r²SCAN gives AlP (F-43m) with Zn on 1.56% of the Al sites (3.8×10²⁰ cm⁻³) (periodic array of neutral dopants, at the undoped r2SCAN lattice, no spin-orbit coupling) (remark: not checked against measurements) a band velocity relative to the undoped band's (corrected for the array's band folding, at the Fermi surface) of 0.89, a spectral weight kept by the unfolded band (at the Fermi surface) of 76 %, a share of the band on Zn (at the Fermi surface) of 4.2 % and a share of the band on the replaced atom before doping (at the Fermi surface) of 0.2 %.
rev-vdW-DF2 predicts that SiCl₄(ads) → SiCl₃(ads) + Cl(ads) on MoSi₂(112) (tetragonal, Si termination, Br precoverage 6.5 nm⁻²) (1.24 nm² of surface per periodic cell) (remark: the layer has a lower arrangement that the search missed; the surface itself rearranges; the layer rearranges into a higher form than its reference, and a lower one may exist) has a Si-Cl distance in the transition state (breaking bond) of 2.51 Å, a magnitude of the transition state's imaginary frequency (rigid slab) of 40 cm-1, a net Bader charge on the adsorbate in the transition state of -0.66 e and a zero-point correction to the forward barrier of -0.02 eV.
harmonic transition-state theory on rev-vdW-DF2 gives hydrogen atom transfer from adsorbed SiH₃N(C(CH₃)(NCH(CH₃)₂))(CH(CH₃)₂) to the Co(0001) surface leaving adsorbed SiH₂N(C(CH₃)(NCH(CH₃)₂))(CH(CH₃)₂) (remark: this method missed its lab check on barriers; a lower, chelated state may have been missed; the path may rise further; it probably has a faster way to split; only an estimate, as no saddle converged; further bonds break past the saddle) a log10 of the forward rate constant in s⁻¹ (200 °C) of 10.4, a log10 of the forward rate constant in s⁻¹ (300 °C) of 10.6 and a log10 of the forward rate constant in s⁻¹ (400 °C) of 10.7.
r2SCAN on HSE06 geometries gives C on As's site next to a vacancy of As in zinc-blende GaAs (space group F-43m) (charge -1, spin 1/2, about C1 symmetry, nucleus: As with 4 Ga at 2.44 to 2.49 Å, 2.49 Å from the atom with the most spin) (remark: this charge is never the stable one; the isotropic part lacks core polarization; in a test radical the isotropic part was over 25% off the all-electron value) an isotropic ⁷⁵As hyperfine coupling a of 122 MHz and an axial ⁷⁵As hyperfine coupling b (A∥ = a + 2b) of 16.3 MHz.
LAK on r2SCAN geometries gives a Ga atom (with a share of the trapped electrons; neighbours O at 1.89, 1.90 and 1.97 Å; nearest metal Zn at 2.56 Å; 1.52 Å from the defect) at an O vacancy (charge 0; the missing O was bonded to 1 Ga and 2 Zn; nearest metals Ga at 1.5 Å, Zn at 1.8 Å, Zn at 2.1 Å, Ga at 2.8 Å and Ga at 3.3 Å) in amorphous Ga-Zn oxide (Ga:Zn = 1:1) (remark: such values missed their lab check; a learned potential made the glass) a quadrupole coupling C_Q of ⁷¹Ga of 38.2 MHz and a field-gradient asymmetry η of 0.42.
r²SCAN predicts that Zn₂SnO₄ (P₄₁₂₂) doped with 3.1×10^21 cm^-3 W on Zn sites (12.5% substitution) (neutral dopant in a periodic supercell, site coordinated by 6 O, undoped r2SCAN lattice parameters, site symmetry 2, without SOC) (remark: not checked against measurements) has a Fermi level above the conduction band edge (undoped host with as many electrons in rigid bands) of 1.912 eV and a density of states at the Fermi level (undoped host with as many electrons in rigid bands) of 3.6e+21 per eV per cm³.
rev-vdW-DF2 on r2SCAN+rVV10 geometries predicts that the reaction C=C + HBr → C(Br)-CH of one molecule with one C=C bond in hydrogenated amorphous carbon (a-C:H, 36 at.% H, C₉₆H₅₄ cell) (at one 1.34 Å bond picked for a low transition state, with the attacked C bonded to 3 C, and the double bond's other C to 1 H and 2 C at angles of 119° and 126° to the bond) (remark: barely checked against measurements; the glass is a bond-switching model; probably about 0.2 eV too low, to judge by coupled cluster on molecules) has a transition-state energy (relative to the free gas and the empty glass) of 0.51 eV.
RPBE//r2SCAN+rVV10 gives the reaction HCl(g) → Cl(surface) + 1/2 H2(g) on bare Au(111) following chlorine adsorption, 4.6 × 10¹⁴ cm⁻² Cl added (simulation cell with a 0.87 nm² cross-section parallel to the surface) (remark: r2SCAN+rVV10 missed its lab check) a mean reaction energy (from zero up to this coverage) of 0.39 eV.
binary-encounter-Bethe (BEB) theory on G0W0 levels//ωB97X-D3(BJ) predicts that gaseous LaCl2(OMe) (name: dichloro(methoxo)lanthanum) (remark: not checked against measurements) has a total electron-impact ionization cross section at 12 eV of 0.753 Å², a total electron-impact ionization cross section at 15 eV of 3.38 Å², a total electron-impact ionization cross section at 20 eV of 7.41 Å², a total electron-impact ionization cross section at 30 eV of 12.6 Å², a total electron-impact ionization cross section at 50 eV of 16.9 Å² and a total electron-impact ionization cross section at 70 eV of 17.6 Å².
PBE0-D3(BJ)//ωB97X-D3(BJ) predicts that the reactant complex of the gas-phase protolysis Hf(N(CH3)2)3Cp + HCOOH → Hf(N(CH3)2)2(HCOO)Cp + HN(CH3)2 (singlet state) (remark: not checked against measurements) has an enthalpy at 298 K relative to the separated reactants of -56.6 kJ/mol.
r2SCAN molecular dynamics predicts that one impact of a neutral 50 eV Ar atom on α-cristobalite SiO₂(101) with 4.9 single silanols per nm², after adding 2.5 HCl per nm² (incident along the normal, aimed at a point 0.1 Å from the highest Si atom, on a line that passes 1.16 Å from H 0.5 Å above the top and 0.81 Å from O 0.1 Å below the top, slab at 0 K, depths below the host's highest atom, negative above it) (remark: the slab is thin for this impact; one trajectory, not a mean) has a depth of the projectile (at 0.8 fs) of -3.85 Å, a depth of the projectile (at 5 fs) of -3.20 Å, a depth of the projectile (at 9.2 fs) of -2.55 Å, a depth of the projectile (at 13.4 fs) of -1.90 Å, a depth of the projectile (at 17.6 fs) of -1.27 Å and a depth of the projectile (at 20.3 fs) of -0.92 Å.
HSE gives a N-for-O substitution adjacent to a Ga-for-Zr substitution (NO–GaZr) in baddeleyite (zirconium(IV) oxide) (charge -1, spin 1/2, on the O site with 3 Zr at a mean 2.09 Å, about C1 symmetry, nucleus: O with 3 Zr at 2.04 to 2.17 Å, 2.96 Å from the atom with the most spin) (remark: this charge is never the stable one) a net p spin on the atom (in its PAW sphere) of 0.017 electrons.